DFT results

amorphous SiO2 with 4.1 OH per nm², reaction O-H* + O-SnMe3* → (O)2SnMe2* + CH4 (later ligand exchange; following O-H* + SnMe4 → O-SnMe3* + CH4; the grafted Sn is bonded to one O of the surface), 1.45 nm² cell by HSE06-D3(BJ)//r2SCAN+rVV10 (remark: r2SCAN+rVV10 missed its lab check on barriers; may be largely strain; one patch of a glass that a learned potential made) -> barrier height ΔE‡ 1.52 eV, reverse activation energy relative to the adsorbed products 1.91 eV
clean Si(111)-(2×2) adatom–rest-atom surface, etch step CH3F(g) → CH3 (on 1 Si) + F (on 1 Si) (CH3F breaking its C-F bond), simulation cell with a 1.54 nm² cross-section parallel to the surface by RPBE//r2SCAN+rVV10 (remark: not checked against measurements) -> activation energy from the adsorbed state 0.71 eV, transition-state energy relative to the separated reactants 0.79 eV, activation barrier in the reverse direction 4.05 eV, overall barrier (largest rise from any state to a later one) 0.79 eV
H-terminated Ge(111) (one H per surface Ge atom), etch step (*Ge)GeF3 + HF(g) + HF(g) → *GeH + GeF4(g) + HF(g) (HF breaking the last Ge-Ge back bond, with a second HF as the proton's relay; once the site has reacted with 2 HF), computational cell spanning 1.25 nm² in the surface plane by HSE06-D3(BJ)//r2SCAN+rVV10 with a ωB97M-V cluster correction (remark: r2SCAN+rVV10 missed its lab check on barriers; other bonds change too) -> activation energy from the adsorbed state 2.48 eV, transition-state energy relative to the separated reactants 1.67 eV
amorphous Si3N4 functionalized with NH2 (4.3/nm²) and NH (4.3/nm²), etch step (*N)3Si(NH2) + HF(g) → (*N)3SiF + NH3(g) (HF replacing NH2, with a neighbouring group of the surface as the proton's relay), surface Si with pre-reaction bonds to N of 1.73, 1.73, 1.79 and 1.79 Å, of which the 1.73 Å one breaks, lateral cell area 1.16 nm² by RPBE//r2SCAN+rVV10 (remark: r2SCAN+rVV10 missed its lab check on barriers; a higher saddle may lie on the way; its edge-sharing tetrahedra may be unusually reactive; one patch of a glass that a learned potential made; one site of one small amorphous model; the surface is metastable, as it has a lower form) -> activation energy from the adsorbed state 1.33 eV, transition-state energy relative to the separated reactants 0.69 eV, reverse activation energy relative to the adsorbed products 1.78 eV
InP(110) at zero adsorbate coverage, etch step (*F)(*P)(*PF)2InF2 → the surface without it + InF3(g) (InF3 leaving; once the site has reacted with 3 F2), simulation cell with a 1.47 nm² cross-section parallel to the surface by r2SCAN+rVV10 (remark: not checked against measurements; a lower path may exist; it's only for a move to another site; the saddle may be that of another motion) -> E_act 0.71 eV, reverse activation energy from an intermediate 0.69 eV
hydroxylated bixbyite Y2O3(111), with 3.1 bridging OH per nm², reaction O-H* + SiH3(NiPr2) → O-SiH3* + HNiPr2 (first ligand exchange), 1.94 nm² cell by HSE06-D3(BJ)//r2SCAN+rVV10 (remark: r2SCAN+rVV10 missed its lab check on barriers; a higher saddle may lie on the way) -> activation energy from the adsorbed state 0.89 eV, transition-state energy relative to the separated reactants -0.71 eV, reverse activation energy from the adsorbed products 0.54 eV
clean monoclinic HfO2 (-111) surface, reaction SiH3* → SiH2* + H* (further dissociation; following SiH3(NiPr2) → SiH3* + NiPr2*; the grafted Si is bonded to one O of the surface), calculated in a cell of 1.31 square nanometers by r2SCAN+rVV10 (remark: not checked against measurements) -> barrier height ΔE‡ 0.78 eV, barrier ΔE‡ to the back reaction 0.12 eV
bare TiO2(110) (rutile), reaction H2S → SH* + H* (dissociative adsorption), cell cross-section 1.15 nm² parallel to the surface by RPBE//r2SCAN+rVV10 (remark: r2SCAN+rVV10 missed its lab check on barriers; sensitive to the slab's thickness) -> activation energy from the adsorbed state 0.23 eV, transition-state energy relative to the separated reactants 0.11 eV, ΔE‡_rev 0.32 eV